DFT results

[PET-OMat-S (machine-learned potential)] NbTaCN (space group Pmm2, orthorhombic): B_0 = 300 GPa